- orthorhombic Ge₂Pt₂Rb (#69): DFT (PBE) formation energy per atom -0.5 eV/atom
- LaY3 (Pm-3m), (110) surface: DFT (PBE) surface energy per unit area 1.0 J/m²
- AlWO4 (C2/m), (11-1) surface: r2SCAN meta-GGA surface energy per unit area 1.6 J/m²
- RbBaNi4As4 (P4/mmm): DFT (PBE) ρ 5.93 g cm⁻³, E_hull (compound itself excluded from the hull) 12 meV atom⁻¹, cohesive energy (E_coh) 3.87 eV/atom, DOS at EF 0.80 per eV per atom
- orthorhombic KRbS (#62): r2SCAN+rVV10 net magnetization 0.0 Bohr magnetons per atom
- ThNi2Si2 (I4/mmm), (103) surface, no spin: DFT (PBE) surface energy per unit area 1.4 J/m²
- GaAs:Zn (N_Zn = 10^17.4 cm⁻³, T_growth = 520 °C, anion share = 0.5): VASP (PBEsol) (remark: in holes, at the solubility limit) log10 of the doping limit in cm⁻³ 20.31
- yavapaiite-type BaO₈P₂Sn: r2SCAN meta-GGA net magnetization 0.0 Bohr magnetons per atom
- tetragonal GeHfSe (#129): r2SCAN+rVV10 net magnetization 0.0 Bohr magnetons per atom
- monoclinic ordered ZrI₀.₂₅Cl₀.₇₅ (#6): optB86b-vdW E_exf per unit area 18.3 meV Å⁻²
- Al₅Ga₁₄In₁₇N₃₆ (10 nm thick) with Li-O defects: VASP (PBE+U) trap level above the valence band edge 0.7539 eV, log10 of the Shockley–Read–Hall lifetime -8.29 s, log10(IQE) at J = 10 A cm⁻² -1.19 %
- orthorhombic AlGd₂Ni₂ (#71), (100) face: PET-MAD (on structures that it relaxed, not DFT) dissociative adsorption barrier of gas-phase N₂ (MLIP, on MLIP-relaxed structures) 0.46 eV, activation energy for N₂* dissociation (ML potential energies and geometries) 1.28 eV
- rhombohedral Li₂O₅Os (#155): r2SCAN meta-GGA ρ 4.18 g cm⁻³, E_hull (compound itself excluded from the hull) 51 meV atom⁻¹, cohesive energy (E_coh) 4.63 eV/atom
- YSbO4 (I41/a): r2SCAN meta-GGA volume 13 A^3/atom
- orthorhombic CsInO₆Zr₂ (#71), (010) face: r2SCAN+rVV10 surface energy per unit area 0.4 J/m²
- CdSn2Cl6 (R-3m): TASK calculated energy difference ΔEg between the smallest direct and fundamental band gaps in TASK 0.14 eV
- Li/Cl-codoped MgTe (15% ZnTe, N_Li = 10^16.12 cm⁻³, N_Cl = 10^16 cm⁻³, T_growth = 720 °C, anion share = 1): VASP (PBEsol) log10 of the hole concentration in cm⁻³ 16.17, log₁₀(solubility/cm⁻³) 20.61, chemical potential excess over saturation -0.158 eV
- cubic cesium strontium iodide (#221): r2SCAN+rVV10 formation energy per atom -1.9 eV/atom
- Pt3ThS4 (Pm-3n): r2SCAN+rVV10 ρ 10.57 g cm⁻³, E_hull (compound itself excluded from the hull) 99 meV atom⁻¹, cohesive energy (E_coh) 5.66 eV/atom, DOS at EF 0.34 per eV per atom
- tetragonal B₂CLaRh₂ (#139): r2SCAN meta-GGA net magnetization 0.0 Bohr magnetons per atom
- tetragonal Ge₂Ru₂Sr (#139), (001) face: DFT (PBE) surface energy per unit area 0.9 J/m²
- hexagonal PbS₂Ta (#194), (0001) face: r2SCAN meta-GGA surface energy per unit area 0.4 J/m²
- SnS:Na (N_Na = 10^18.6 cm⁻³, T_growth = 500 °C, anion share = 1): VASP (PBEsol with hybrid band edges) log10 of the hole concentration in cm⁻³ 19.32, log10 of the number of compensating elementary charges per cm³ 12.45, chemical potential excess over saturation -0.438 eV
- LiScF4 (I41/a): r2SCAN meta-GGA bulk elastic modulus 101 GPa